Computed values

| formula | case | theory | remark | quadrupole coupling C_Q of ¹⁷O [MHz] | field-gradient asymmetry η |
|---|---|---|---|---|---|
| amorphous InGaZnO4 of low density (5.53 g/cm³) | O atom (bonded to 1 In and 2 Ga; 3.18 Å from the defect) at an O vacancy (charge +2; the missing O was bonded to 2 In, 1 Ga and 1 Zn; nearest metals Zn at 2.2 Å, In at 2.5 Å, In at 2.6 Å, Ga at 3.0 Å and Ga at 3.3 Å) | r2SCAN meta-GGA | such values missed their lab check; a learned potential made the glass; includes a lasting rearrangement of the glass | 5.97 | 0.86 |